Calculated properties

| formula | functional | remark | ε(0) |
|---|---|---|---|
| Bi2O3-ZrO2 glass (molar ratio 50.4:49.6) | r²SCAN | a learned potential made the glass | 27.150 |
| ZrO2-Bi2O3-Nb2O5-Ta2O5 glass (molar ratio 77.3:16:3.7:3.1) | r²SCAN | a learned potential made the glass | 27.385 |